- one Mg_Si substitutional defect at 5.1 Å depth under the C49-TiSi$_2$(021) surface with Si termination, b the longest axis and a the shortest: rev-vdW-DF2 (remark: this method missed its lab check on pure metals; the real surface would probably be partly covered by its own adatoms) E$_f$(Mg_Si) with respect to solid Mg and Si 1.13 eV